Computed values

Task: estimate the DFT-r2SCAN result for hexagonal Ge3Y5 (P63/mcm) (remark: the magnetic order is undecided).
Answer: magnetization M 0.03 Bohr magnetons per atom

Q: What does DFT-r2SCAN give for m-Li2O3Zr?
A: The magnetization M is 0.00 Bohr magnetons per atom.

Task: estimate the DFT-r2SCAN result for K2Mg5In3 (I4/mmm).
Answer: magnetization M 0.00 Bohr magnetons per atom

Task: estimate the r2SCAN+rVV10 result for La2GaN3 (C2/c).
Answer: magnetization M 0.00 Bohr magnetons per atom